With r²SCAN, we obtain for Mo (Im-3m) (under a constant hydrostatic tension of 2 GPa, in shear on (112) along [-1-11], other stresses relaxed, stress and strain counted from the hydrostatic state) a stiffness of the softest long-wavelength acoustic mode at a shear strain of 15.8% of 30.3 GPa.
With r²SCAN, we obtain for Al (Fm-3m) (in tension along [211], other stresses relaxed) (remark: past the first instability in r2SCAN) a minimum eigenvalue of the acoustic tensor at 15% tensile strain of 0.0 GPa.
Calculations on Cu (Fm3̄m) (relaxed (111)[112̄] shear, constant hydrostatic P = 8 GPa, stress and strain measured from the pressurized state) with r²SCAN yield a stiffness of the softest long-wavelength acoustic mode at a shear strain of 10.5% of 15.4 GPa.
Calculations on Ge (Fd3̄m) ((001)[100] shear loading, all other σ_ij = 0) with r²SCAN yield a stiffness of the softest long-wavelength acoustic mode at a shear strain of 21% of 17.4 GPa.